At the r2SCAN level, Ba3Sr3Pb2SiGe3 [C2] shows a computed energy gap of 0.00 eV.
According to AM05, ZrNi2Cd5 [I4/mmm, No. 139] has a computed energy gap of 0.00 eV.